- Na2Cr2O7·2H2O (P21): r2SCAN electron mass (along b) 33 m_e, electron mass (along a) 33 m_e
- MnO(SO4) (C2/c): r²SCAN+U energy above hull 105 meV/atom, density 3.58 g/cm³